Simulation summary

[HSE06] Eu₃NbO₇ (P1̄): calculated VBM–CBM gap = 3.10 eV
[r2SCAN] Sr₂ZrF₈ (C2/m): average Bader charge of Sr = 1.74 e, average Bader charge of Zr = 2.91 e, average Bader charge of F = -0.80 e
[r2SCAN] RhIrO4 (Cmmm): formation energy = -0.98 eV atom⁻¹
[r2SCAN shifted to the HSE06 gap] Zr₂ON₂ (P1): optical absorption edge at 1 μm⁻¹ (direct transitions only) = 3.33 eV, calculated absorption onset energy minus bandgap = 0.54 eV, optical absorption edge at 10 μm⁻¹ (direct transitions only) = 3.90 eV, coefficient of direct absorption for 589 nm light = 0.00 per μm, ideal PCE at 0.5 μm absorber thickness (direct transitions only) = 2.7 %